Relaxed structures from a DFT study of S on C's site at the C core of the 90° Shockley partial in SiC (F-43m)

They can include metastable forms and reference structures, such as a clean host or a free molecule. Learned potentials proposed many of the starting structures, and made any amorphous part.

The defect in the dipole's cell (C287SSi288, charge +2), relaxed in r2SCAN:
576
Lattice="15.0888 -15.1411 0.0158 16.9147 15.1411 -0.0209 0 0 12.3218" pbc="T T T"
Si 17.466 -12.284 0.012
C 12.063 -10.412 0.01
Si 13.853 -9.771 0.01
C 8.441 -7.882 0.015
C 13.827 -7.88 0.006
Si 15.615 -7.252 0.006
C 15.647 -5.362 0.005
C 20.927 -5.384 0.006
Si 22.697 -4.803 0.024
Si 6.6 -4.69 0.011
Si 17.434 -4.735 0.004
C 22.751 -2.908 0.026
C 27.859 -2.933 0.015
C 6.525 -2.803 0.006
C 17.539 -2.844 0.001
Si 2.877 -2.193 0.011
Si 14.033 -2.197 0.003
C 2.618 -0.307 0.032
C 14.293 -0.315 0.003
Si 0.819 0.321 0.005
Si 6.052 0.361 0.017
C 16.271 2.211 -0.002
C 21.64 2.169 -0.006
C 27.298 2.152 0.013
Si 18.061 2.847 -0.005
Si 29.092 2.836 0.005
Si 12.82 2.896 0
C 18.146 4.736 0.001
C 23.529 4.712 0.04
C 12.865 4.762 0.006
Si 25.358 5.345 0.017
Si 14.625 5.375 0.003
Si 19.932 5.368 0.008
C 9.34 7.238 -0.002
C 14.636 7.252 0.007
C 19.962 7.259 0.002
Si 11.105 7.841 0.021
Si 16.397 7.888 0
Si 21.747 7.901 0.007
C 11.085 9.707 0.05
C 16.364 9.774 -0.003
C 21.729 9.794 -0.004
Si 12.835 10.337 0.01
Si 18.127 10.411 -0.007
C 18.033 12.3 -0.014
Si 14.486 12.897 -0.014
Si 10.912 0.499 0.138
Si 24.519 -2.389 0.192
Si 23.366 2.86 0.284
C 25.08 -0.528 0.652
Si 8.813 0.504 1.166
C 26.606 -0.507 1.323
C 9.411 -2.733 1.448
C 14.743 -10.405 1.549
C 20.032 -10.368 1.53
Si 16.514 -9.77 1.548
C 11.131 -7.885 1.546
C 16.494 -7.884 1.546
C 21.777 -7.884 1.538
Si 18.265 -7.252 1.544
Si 12.936 -7.25 1.548
C 12.968 -5.352 1.547
C 18.293 -5.369 1.544
C 7.55 -5.295 1.546
Si 20.066 -4.758 1.547
Si 9.369 -4.656 1.508
Si 14.774 -4.729 1.546
C 20.149 -2.87 1.54
C 14.879 -2.837 1.548
Si 11.339 -2.151 1.527
Si 16.694 -2.206 1.54
C 22.17 -0.384 1.49
C 16.933 -0.318 1.527
Si 18.749 0.309 1.502
Si 30.19 0.308 1.518
C 3.263 2.229 1.534
C 13.643 2.218 1.541
C 18.937 2.201 1.534
C 8.447 2.317 1.466
Si 15.416 2.849 1.541
Si 4.986 2.903 1.516
Si 10.198 2.944 1.525
C 15.491 4.736 1.543
C 20.833 4.72 1.548
C 26.244 4.668 1.539
C 10.219 4.793 1.539
Si 6.698 5.399 1.508
Si 11.987 5.375 1.545
Si 17.264 5.372 1.542
C 17.288 7.261 1.541
Si 13.748 7.866 1.549
Si 19.064 7.898 1.541
C 19.04 9.791 1.536
Si 15.466 10.391 1.539
Si 20.819 10.438 1.535
C 15.376 12.279 1.527
Si 17.116 12.929 1.525
C 16.894 14.821 1.521
C 13.066 -12.937 1.554
Si 14.831 -12.293 1.554
Si 11.142 -9.795 1.554
Si 23.547 -7.301 1.551
Si 7.544 -7.22 1.561
C 23.545 -5.45 1.56
Si 25.297 -4.86 1.632
C 3.825 -2.81 1.555
Si 21.919 -2.282 1.559
Si 26.981 -2.349 1.562
Si 5.612 -2.142 1.568
C 5.338 -0.257 1.613
C 11.756 -0.301 1.589
Si 3.485 0.344 1.564
Si 13.497 0.327 1.559
Si 26.277 2.744 1.558
Si 20.74 2.818 1.562
Si 22.629 5.369 1.592
C 11.989 7.239 1.558
C 22.661 7.27 1.553
C 13.718 9.743 1.553
C 25.276 -3.012 1.729
C 24.366 2.109 1.673
Si 23.905 0.217 1.883
C 9.092 -0.278 2.893
Si 8.603 -2.103 3.021
C 29.282 -0.337 3.012
Si 21.329 0.265 3.023
Si 27.415 0.259 2.973
Si 7.579 2.946 3.014
C 7.58 4.8 3.042
C 15.72 -12.926 3.091
Si 17.472 -12.285 3.093
C 12.052 -10.422 3.088
C 17.398 -10.402 3.087
Si 13.841 -9.779 3.088
Si 19.153 -9.761 3.081
C 8.441 -7.882 3.095
C 13.825 -7.887 3.086
C 19.133 -7.888 3.083
Si 15.612 -7.255 3.085
Si 20.897 -7.277 3.081
Si 10.239 -7.225 3.084
C 15.647 -5.366 3.084
C 20.905 -5.417 3.085
C 10.257 -5.302 3.07
Si 22.67 -4.853 3.094
Si 12.083 -4.702 3.087
Si 17.432 -4.737 3.084
Si 6.652 -4.63 3.093
C 22.679 -3.022 3.091
C 27.856 -2.909 3.108
C 12.165 -2.806 3.096
C 17.535 -2.848 3.081
C 6.647 -2.668 3.091
Si 2.87 -2.195 3.089
Si 14.023 -2.192 3.091
Si 19.321 -2.227 3.079
C 2.627 -0.306 3.088
C 14.295 -0.309 3.112
C 19.543 -0.335 3.057
Si 0.831 0.323 3.072
Si 10.863 0.345 3.091
Si 16.098 0.322 3.087
C 11.012 2.235 3.059
C 16.275 2.211 3.079
C 21.645 2.159 3.098
C 27.241 2.161 3.06
C 5.823 2.351 3.068
Si 18.064 2.845 3.079
Si 29.041 2.822 3.062
Si 12.784 2.852 3.076
C 12.844 4.732 3.084
C 18.15 4.738 3.079
C 23.539 4.687 3.13
Si 25.35 5.338 3.09
Si 9.342 5.395 3.074
Si 14.613 5.36 3.083
Si 19.938 5.371 3.088
C 9.339 7.25 3.083
C 14.628 7.242 3.086
C 19.971 7.272 3.081
Si 11.109 7.837 3.105
Si 16.392 7.883 3.081
Si 21.762 7.922 3.089
C 11.096 9.692 3.135
C 16.361 9.77 3.078
C 21.76 9.837 3.076
Si 12.832 10.348 3.098
Si 18.124 10.41 3.074
C 18.028 12.297 3.065
Si 14.473 12.912 3.059
Si 6.016 0.502 3.215
Si 23.516 2.763 3.213
Si 24.359 -2.36 3.275
C 23.846 -0.515 3.733
Si 8.107 0.51 4.25
C 22.305 -0.502 4.404
C 8.438 2.319 4.55
C 13.039 -12.939 4.622
Si 14.815 -12.299 4.627
C 14.736 -10.41 4.628
C 20.031 -10.364 4.63
Si 11.154 -9.776 4.628
Si 16.509 -9.773 4.627
C 11.14 -7.873 4.622
C 16.49 -7.888 4.626
C 21.779 -7.881 4.621
Si 18.261 -7.256 4.623
Si 23.548 -7.289 4.638
Si 7.541 -7.223 4.635
Si 12.939 -7.246 4.624
C 12.973 -5.352 4.622
C 18.288 -5.376 4.624
C 23.546 -5.43 4.646
C 7.549 -5.299 4.632
Si 20.061 -4.77 4.623
Si 9.366 -4.66 4.622
Si 14.777 -4.73 4.624
C 20.136 -2.893 4.621
C 3.808 -2.827 4.623
C 14.886 -2.841 4.624
C 9.403 -2.735 4.619
Si 21.905 -2.333 4.613
Si 26.965 -2.28 4.635
Si 16.696 -2.206 4.621
Si 5.577 -2.142 4.628
C 26.737 -0.382 4.552
C 16.937 -0.319 4.621
Si 3.423 0.336 4.646
Si 13.432 0.338 4.648
Si 18.734 0.314 4.603
Si 30.161 0.308 4.572
C 3.257 2.229 4.622
C 13.63 2.219 4.621
C 18.937 2.207 4.616
Si 15.41 2.846 4.617
Si 20.753 2.826 4.619
Si 26.341 2.812 4.634
Si 4.982 2.909 4.62
Si 10.192 2.898 4.598
C 15.487 4.733 4.621
C 20.83 4.726 4.625
C 26.278 4.712 4.62
C 10.215 4.765 4.609
Si 6.7 5.398 4.594
Si 11.982 5.365 4.627
Si 17.262 5.369 4.619
Si 22.633 5.356 4.645
C 11.988 7.231 4.64
C 17.285 7.258 4.62
C 22.659 7.267 4.628
Si 13.747 7.862 4.628
Si 19.061 7.895 4.619
C 13.719 9.738 4.63
C 19.035 9.785 4.613
Si 15.465 10.394 4.617
Si 20.812 10.431 4.613
C 15.373 12.285 4.604
Si 17.115 12.932 4.603
C 16.892 14.825 4.584
Si 25.303 -4.835 4.687
C 25.282 -2.977 4.744
Si 11.296 -2.154 4.651
C 5.165 -0.282 4.682
C 11.574 -0.271 4.694
C 24.556 2.141 4.737
Si 24.994 0.253 4.955
C 7.826 -0.285 5.96
Si 21.506 0.257 6.046
Si 8.321 -2.136 6.093
C 19.634 -0.337 6.103
C 29.364 -0.34 6.127
Si 27.576 0.26 6.082
C 21.676 2.162 6.131
C 5.875 2.256 6.144
Si 18.057 2.847 6.149
Si 7.589 2.932 6.102
C 7.579 4.788 6.128
Si 9.344 5.383 6.148
C 18.033 12.3 6.146
Si 14.477 12.904 6.144
C 15.714 -12.927 6.168
Si 17.465 -12.284 6.171
C 12.056 -10.414 6.169
C 17.397 -10.397 6.167
Si 13.844 -9.775 6.169
Si 19.151 -9.743 6.162
C 8.441 -7.879 6.176
C 13.825 -7.883 6.167
C 19.139 -7.869 6.163
Si 15.612 -7.253 6.166
Si 20.908 -7.258 6.162
Si 10.244 -7.234 6.162
C 15.646 -5.363 6.166
C 20.929 -5.381 6.167
C 10.272 -5.328 6.15
Si 22.701 -4.793 6.183
Si 6.6 -4.689 6.171
Si 12.093 -4.713 6.162
Si 17.433 -4.735 6.164
C 22.755 -2.9 6.186
C 27.85 -2.92 6.17
C 6.526 -2.802 6.167
C 12.195 -2.824 6.161
C 17.539 -2.845 6.162
Si 2.877 -2.192 6.172
Si 14.033 -2.198 6.163
Si 19.334 -2.224 6.153
C 2.618 -0.307 6.193
C 14.292 -0.315 6.164
Si 0.818 0.322 6.164
Si 16.086 0.322 6.151
Si 6.053 0.362 6.178
C 16.267 2.211 6.157
C 27.266 2.158 6.165
C 11.069 2.344 6.154
Si 23.525 2.766 6.188
Si 29.052 2.833 6.15
Si 12.819 2.896 6.161
C 18.144 4.737 6.159
C 23.541 4.691 6.182
C 12.865 4.761 6.167
Si 25.349 5.343 6.157
Si 14.624 5.375 6.164
Si 19.931 5.369 6.157
C 9.341 7.239 6.158
C 14.636 7.252 6.167
C 19.961 7.262 6.16
Si 11.105 7.844 6.181
Si 16.397 7.889 6.161
Si 21.746 7.905 6.16
C 11.085 9.71 6.209
C 16.364 9.775 6.157
C 21.728 9.798 6.155
Si 12.831 10.347 6.167
Si 18.127 10.413 6.154
Si 24.525 -2.332 6.332
Si 10.912 0.499 6.299
C 25.064 -0.499 6.772
Si 8.813 0.504 7.327
C 26.597 -0.496 7.482
C 9.411 -2.732 7.609
C 8.447 2.317 7.627
C 13.066 -12.937 7.697
Si 14.831 -12.293 7.706
C 14.743 -10.405 7.707
C 20.032 -10.367 7.691
Si 11.142 -9.795 7.707
Si 16.514 -9.769 7.707
C 11.131 -7.885 7.707
C 16.494 -7.884 7.706
C 21.777 -7.883 7.699
Si 18.265 -7.252 7.704
Si 23.547 -7.3 7.711
Si 7.544 -7.219 7.715
Si 12.936 -7.249 7.707
C 12.968 -5.352 7.708
C 18.293 -5.369 7.704
C 23.544 -5.448 7.72
C 7.55 -5.295 7.708
Si 20.066 -4.758 7.706
Si 9.369 -4.656 7.668
Si 14.774 -4.729 7.707
C 20.149 -2.869 7.701
C 3.825 -2.81 7.716
C 14.88 -2.836 7.709
Si 21.921 -2.281 7.713
Si 26.973 -2.341 7.715
Si 11.339 -2.151 7.687
Si 16.694 -2.205 7.7
Si 5.612 -2.142 7.729
C 22.175 -0.38 7.652
C 16.934 -0.318 7.687
Si 3.485 0.344 7.724
Si 13.498 0.327 7.72
Si 18.75 0.309 7.656
Si 30.187 0.307 7.668
C 3.263 2.229 7.693
C 13.644 2.218 7.702
C 18.937 2.201 7.682
Si 26.276 2.746 7.698
Si 15.416 2.849 7.701
Si 20.74 2.82 7.66
Si 4.986 2.904 7.677
Si 10.198 2.944 7.686
C 15.491 4.736 7.703
C 20.832 4.721 7.695
C 26.244 4.67 7.696
C 10.219 4.793 7.699
Si 6.698 5.399 7.668
Si 11.987 5.376 7.706
Si 17.265 5.371 7.7
Si 22.626 5.374 7.694
C 11.989 7.24 7.718
C 17.288 7.261 7.701
C 22.66 7.272 7.703
Si 13.748 7.866 7.707
Si 19.064 7.899 7.699
C 13.718 9.743 7.708
C 19.04 9.791 7.696
Si 15.466 10.392 7.697
Si 20.819 10.438 7.695
C 15.376 12.279 7.684
Si 17.115 12.93 7.684
C 16.892 14.821 7.679
Si 25.295 -4.853 7.784
C 5.338 -0.257 7.774
C 11.756 -0.301 7.75
C 24.365 2.114 7.79
C 25.269 -3.004 7.873
Si 23.918 0.221 8.023
C 9.092 -0.278 9.054
Si 27.429 0.241 9.114
Si 23.344 2.878 9.099
C 15.72 -12.926 9.248
C 12.059 -10.419 9.247
C 17.398 -10.402 9.247
Si 13.85 -9.775 9.246
Si 19.153 -9.762 9.242
C 13.827 -7.884 9.246
C 19.133 -7.889 9.244
Si 15.614 -7.253 9.245
Si 20.896 -7.279 9.241
Si 10.241 -7.221 9.241
C 15.648 -5.365 9.245
C 20.903 -5.419 9.247
C 10.257 -5.301 9.231
Si 12.084 -4.701 9.247
Si 17.433 -4.736 9.244
C 17.536 -2.846 9.242
Si 2.87 -2.196 9.249
Si 19.322 -2.227 9.238
Si 8.603 -2.103 9.182
C 2.627 -0.306 9.248
C 19.545 -0.332 9.217
C 29.288 -0.34 9.171
Si 0.831 0.323 9.23
Si 16.099 0.323 9.247
Si 21.328 0.261 9.171
C 11.013 2.235 9.221
C 16.279 2.211 9.239
C 21.604 2.174 9.235
C 27.274 2.155 9.205
C 5.822 2.351 9.229
Si 18.069 2.845 9.232
Si 29.083 2.825 9.205
Si 7.578 2.945 9.175
Si 12.785 2.852 9.237
C 12.844 4.732 9.245
C 18.152 4.737 9.238
C 7.58 4.8 9.203
Si 25.359 5.344 9.23
Si 9.342 5.394 9.235
Si 14.614 5.36 9.243
Si 19.938 5.371 9.237
C 9.339 7.249 9.244
C 14.629 7.242 9.246
C 19.972 7.27 9.239
Si 16.393 7.882 9.241
Si 21.762 7.919 9.244
C 16.361 9.77 9.238
C 21.761 9.834 9.236
Si 18.124 10.409 9.234
C 18.028 12.297 9.225
Si 14.478 12.907 9.215
Si 17.473 -12.285 9.252
C 8.441 -7.883 9.256
Si 22.666 -4.859 9.253
Si 6.652 -4.631 9.254
C 22.671 -3.028 9.251
C 27.861 -2.918 9.257
C 12.165 -2.805 9.257
C 6.647 -2.669 9.252
Si 14.024 -2.191 9.251
C 14.296 -0.308 9.273
Si 10.863 0.345 9.252
C 23.523 4.721 9.27
Si 11.108 7.837 9.263
C 11.094 9.693 9.29
Si 12.834 10.34 9.252
Si 24.356 -2.39 9.414
Si 6.016 0.501 9.376
C 23.845 -0.54 9.89
Si 8.107 0.509 10.411
C 22.309 -0.495 10.565
C 26.792 -0.427 10.714
Si 30.171 0.304 10.731
C 8.437 2.319 10.71
C 16.896 14.823 10.745
C 13.05 -12.94 10.782
Si 14.827 -12.298 10.788
C 14.74 -10.409 10.789
C 20.03 -10.364 10.791
Si 16.513 -9.772 10.788
Si 11.184 -9.749 10.789
C 11.146 -7.861 10.783
C 16.491 -7.886 10.787
C 21.778 -7.882 10.782
Si 18.262 -7.256 10.784
Si 23.547 -7.292 10.799
Si 7.542 -7.224 10.797
Si 12.947 -7.239 10.785
C 18.288 -5.375 10.785
C 23.545 -5.433 10.806
C 7.549 -5.301 10.793
C 12.975 -5.349 10.783
Si 20.06 -4.771 10.784
Si 25.304 -4.848 10.846
Si 9.366 -4.659 10.783
Si 14.779 -4.727 10.785
C 20.137 -2.891 10.783
C 3.808 -2.829 10.784
C 14.887 -2.84 10.785
C 9.403 -2.736 10.78
Si 21.904 -2.335 10.773
Si 26.994 -2.327 10.794
Si 11.296 -2.153 10.812
Si 16.697 -2.205 10.782
Si 5.577 -2.143 10.789
C 5.165 -0.283 10.843
C 16.938 -0.318 10.782
Si 3.422 0.336 10.807
Si 13.433 0.338 10.808
Si 18.733 0.315 10.764
C 3.256 2.229 10.783
C 13.632 2.22 10.782
C 18.938 2.208 10.778
Si 15.414 2.846 10.778
Si 20.737 2.842 10.782
Si 4.981 2.909 10.781
Si 10.192 2.898 10.759
Si 26.603 2.889 10.78
C 15.489 4.733 10.782
C 20.826 4.73 10.787
C 26.294 4.727 10.779
C 10.214 4.764 10.77
Si 6.7 5.397 10.755
Si 11.982 5.365 10.787
Si 17.265 5.368 10.78
Si 22.616 5.365 10.809
C 11.987 7.231 10.8
C 17.287 7.257 10.781
C 22.66 7.265 10.791
Si 13.748 7.859 10.788
Si 19.063 7.893 10.78
C 13.72 9.735 10.789
C 19.036 9.783 10.774
Si 15.466 10.391 10.777
Si 20.813 10.428 10.774
C 15.375 12.284 10.763
Si 17.117 12.93 10.763
C 25.287 -2.983 10.902
C 11.575 -0.271 10.855
S 24.521 2.118 10.886
Si 25.066 -0.058 11.156
C 7.826 -0.285 12.121
Si 21.496 0.252 12.219
C 15.714 -12.927 12.332
C 17.397 -10.397 12.329
Si 19.151 -9.744 12.324
C 19.138 -7.87 12.325
Si 20.907 -7.26 12.323
Si 10.245 -7.232 12.327
C 10.272 -5.327 12.311
Si 12.093 -4.712 12.323
C 12.195 -2.824 12.322
Si 19.333 -2.224 12.316
Si 8.32 -2.136 12.254
C 19.631 -0.334 12.265
C 29.379 -0.344 12.291
Si 27.604 0.244 12.257
Si 16.087 0.322 12.313
C 5.874 2.255 12.305
C 11.069 2.344 12.314
Si 7.588 2.932 12.263
C 7.579 4.788 12.289
Si 9.344 5.382 12.309
